DFT results

hafnium metal (Hf) [#194], Be in an interstitial position | DFT-r2SCAN | magnetic moment on the Be atom 0 μB | relaxation volume 12.9 Å³ | closest Be-Hf contact 2.35 angstrom